DFT results

## tetragonal SnCaS2(101) [P4/nmm], 7.6 Å thick film
HLE17 results
IP: 6.21 eV

## triclinic CuAg2AsO4 [P1], H_O defect (site 3 of 4), substitution level 1/16
AK13 results
calculated largest E_g near the Fermi energy: 1.162 eV
calculated energy gap between occupied and unoccupied states: 0.136 eV